First-principles data

When Sr₃MgOs₂O₉ (space group P3̄m1, No. 164) is calculated with r2SCAN, the maximum sphere-projected spin moment is 1.13 μB. We ran r2SCAN on CaLa4Au5 (space group P4/mmm) and found that its ε2 at 0.5 eV excluding the intraband (Drude) term is 60, its ε2 at 0.75 eV excluding the intraband (Drude) term is 41, its ε2 at 1 eV excluding the intraband (Drude) term is 25, its ε2 at 1.25 eV excluding the intraband (Drude) term is 18, its ε2 at 1.5 eV excluding the intraband (Drude) term is 14 and its ε2 at 2 eV excluding the intraband (Drude) term is 14. We ran r2SCAN on CaCuAs2 (space group Pnma) and found that its ε2 at 3 eV excluding the intraband (Drude) term is 12 and its ε2 at 5 eV excluding the intraband (Drude) term is 8.3. When Mo3Cr3Si2 (space group R32) is calculated with r2SCAN, the electric field gradient (EFG) Vzz at molybdenum nuclei is 7.18 ×10²¹ V/m², the Mo-site field-gradient asymmetry parameter is 0.04, the magnitude of the Mo quadrupole coupling constant is 3.82 MHz, the highest Mo NQR frequency is 1.15 MHz, the electric field gradient (EFG) Vzz at chromium nuclei is 0.33 ×10²¹ V/m² and the Cr-site field-gradient asymmetry parameter is 0.07.